Calculated properties

When gaseous TiMe2 (name: dimethyltitanium) is calculated with binary-encounter-Bethe (BEB) theory on Hartree-Fock orbitals with an ωB97M-V threshold (remark: not checked against measurements; Hartree-Fock's electronic state may differ from DFT's), the electron-impact ionization rate coefficient (Maxwellian electrons, kT = 2 eV) is 6.9e-16 m³/s, the electron-impact ionization rate coefficient (Maxwellian electrons, kT = 3 eV) is 3.9e-15 m³/s, the electron-impact ionization rate coefficient (Maxwellian electrons, kT = 5 eV) is 2e-14 m³/s and the electron-impact ionization rate coefficient (Maxwellian electrons, kT = 10 eV) is 8.7e-14 m³/s. We ran binary-encounter-Bethe (BEB) theory on Hartree-Fock orbitals with an ωB97M-V threshold on gaseous Zn(SiMe3)2 (name: bis(trimethylsilyl)zinc) (remark: not checked against measurements) and found that its electron-impact ionization rate coefficient (Maxwellian electrons, kT = 2 eV) is 1.2e-15 m³/s, its electron-impact ionization rate coefficient (Maxwellian electrons, kT = 3 eV) is 7.5e-15 m³/s, its electron-impact ionization rate coefficient (Maxwellian electrons, kT = 5 eV) is 4.2e-14 m³/s and its electron-impact ionization rate coefficient (Maxwellian electrons, kT = 10 eV) is 2.1e-13 m³/s. We ran binary-encounter-Bethe (BEB) theory on Hartree-Fock orbitals with an ωB97M-V threshold on gaseous GeH3(iPr) (name: isopropylgermane) (remark: not checked against measurements) and found that its electron-impact ionization rate coefficient (Maxwellian electrons, kT = 2 eV) is 2.4e-16 m³/s, its electron-impact ionization rate coefficient (Maxwellian electrons, kT = 3 eV) is 2.2e-15 m³/s, its electron-impact ionization rate coefficient (Maxwellian electrons, kT = 5 eV) is 1.6e-14 m³/s and its electron-impact ionization rate coefficient (Maxwellian electrons, kT = 10 eV) is 8.7e-14 m³/s. When gaseous AuI2 (name: gold diiodide) is calculated with binary-encounter-Bethe (BEB) theory on Hartree-Fock orbitals with an ωB97M-V threshold (remark: not checked against measurements; Hartree-Fock's electronic state may differ from DFT's), the electron-impact ionization rate coefficient (Maxwellian electrons, kT = 2 eV) is 6.6e-16 m³/s, the electron-impact ionization rate coefficient (Maxwellian electrons, kT = 3 eV) is 4.8e-15 m³/s, the electron-impact ionization rate coefficient (Maxwellian electrons, kT = 5 eV) is 2.8e-14 m³/s and the electron-impact ionization rate coefficient (Maxwellian electrons, kT = 10 eV) is 1.2e-13 m³/s. When gaseous HCOCl (name: formyl chloride) is calculated with binary-encounter-Bethe (BEB) theory on Hartree-Fock orbitals with an ωB97M-V threshold (remark: not checked against measurements), the electron-impact ionization rate coefficient (Maxwellian electrons, kT = 2 eV) is 6.7e-17 m³/s, the electron-impact ionization rate coefficient (Maxwellian electrons, kT = 3 eV) is 7.3e-16 m³/s, the electron-impact ionization rate coefficient (Maxwellian electrons, kT = 5 eV) is 5.9e-15 m³/s and the electron-impact ionization rate coefficient (Maxwellian electrons, kT = 10 eV) is 3.6e-14 m³/s. When gaseous SH(NEtMe) (name: (ethylmethylamido)hydridosulfur) is calculated with binary-encounter-Bethe (BEB) theory on Hartree-Fock orbitals with an ωB97M-V threshold (remark: not checked against measurements), the electron-impact ionization rate coefficient (Maxwellian electrons, kT = 2 eV) is 4.2e-16 m³/s, the electron-impact ionization rate coefficient (Maxwellian electrons, kT = 3 eV) is 3.1e-15 m³/s, the electron-impact ionization rate coefficient (Maxwellian electrons, kT = 5 eV) is 1.9e-14 m³/s and the electron-impact ionization rate coefficient (Maxwellian electrons, kT = 10 eV) is 9.7e-14 m³/s. When gaseous MgCl(NH2) (name: amidochloromagnesium) is calculated with binary-encounter-Bethe (BEB) theory on Hartree-Fock orbitals with an ωB97M-V threshold (remark: not checked against measurements), the electron-impact ionization rate coefficient (Maxwellian electrons, kT = 2 eV) is 2.8e-16 m³/s, the electron-impact ionization rate coefficient (Maxwellian electrons, kT = 3 eV) is 2.2e-15 m³/s, the electron-impact ionization rate coefficient (Maxwellian electrons, kT = 5 eV) is 1.4e-14 m³/s and the electron-impact ionization rate coefficient (Maxwellian electrons, kT = 10 eV) is 6.7e-14 m³/s. When gaseous InCpMe (name: (cyclopentadienyl)(methyl)indium) is calculated with binary-encounter-Bethe (BEB) theory on Hartree-Fock orbitals with an ωB97M-V threshold (remark: not checked against measurements), the electron-impact ionization rate coefficient (Maxwellian electrons, kT = 2 eV) is 1.4e-15 m³/s, the electron-impact ionization rate coefficient (Maxwellian electrons, kT = 3 eV) is 7.4e-15 m³/s, the electron-impact ionization rate coefficient (Maxwellian electrons, kT = 5 eV) is 3.5e-14 m³/s and the electron-impact ionization rate coefficient (Maxwellian electrons, kT = 10 eV) is 1.5e-13 m³/s.